Within BEEF-vdW on rescaled rev-vdW-DF2 geometries, subsurface F_i in Al<sub>3</sub>Ti(110) (Al termination) (the most weakly bound atom of an adsorbed layer of 5.7 F atoms/nm² (4 per cell), with the others left on the surface, most stable site up to 2.15 Å deep) (remark: the same calculation in rev-vdW-DF2 missed its lab check on pure metals) is found to have an energy referenced to fluorine adsorbed on the surface of 1.80 eV.
Within RPBE on rescaled rev-vdW-DF2 geometries, interstitial fluorine just below the Si/Ti-terminated (0001) surface of Ti<sub>5</sub>Si<sub>3</sub> (the most weakly bound atom of an adsorbed layer of 4.2 F atoms/nm² (2 per cell), with the others left on the surface, most stable site 2.15 to 4.3 Å deep) (remark: the same calculation in rev-vdW-DF2 missed its lab check on pure metals) is found to have an energy referenced to fluorine adsorbed on the surface of 0.52 eV.
Within r2SCAN+rVV10 on rescaled rev-vdW-DF2 geometries, interstitial fluorine just below the copper (110) surface (1.8 F atoms/nm², most stable site 2.15 to 4.3 Å deep) (remark: the same calculation in rev-vdW-DF2 missed its lab check on pure metals; a whole plane shifted sideways, so it may depend on the slab's size; metastable, as a structure with a displaced host atom lies lower; reference state: has an imaginary mode, so a lower structure may lie near) is found to have an energy referenced to fluorine adsorbed on the surface of 3.43 eV.
subsurface interstitial F under the Al/Ni-terminated NiAl(110) surface (the most weakly bound atom of an adsorbed layer of 5.7 F atoms/nm² (4 per cell), with the others left on the surface, most stable site 2.15 to 4.3 Å deep) was studied in rev-vdW-DF2 (remark: this method missed its lab check on pure metals; metastable, as a structure with a displaced host atom lies over 1 eV lower), where its energy referenced to fluorine adsorbed on the surface equals 2.97 eV.
subsurface F_i in RuAl(100) (Al termination) (the most weakly bound atom of an adsorbed layer of 9.8 F atoms/nm² (7 per cell), with the others left on the surface, most stable site 2.15 to 4.3 Å deep) was studied in BEEF-vdW on rescaled rev-vdW-DF2 geometries (remark: the same calculation in rev-vdW-DF2 missed its lab check on pure metals), where its energy referenced to fluorine adsorbed on the surface equals 5.09 eV.